At the r2SCAN+U level, V2Cs6Br5F7 (P4/mmm, #123) (remark: the magnetic order is undecided) shows a magnetic moment of 0.20 μB per atom.
At the HSE06 level, VAg2O4 (C2/m, #12) shows a calculated band gap of 1.01 eV.
According to an optimally tuned hybrid (PBE-based), CdBiO2Cl (P21/m, #11) has a tuned share of exact exchange at short range of 20.9 % and a spread of the Wannier function that it's tuned on of 1.57 Å².
At the HSE06 level, BiRbP2S6 (P21, #4) shows a calculated least direct gap of 3.21 eV.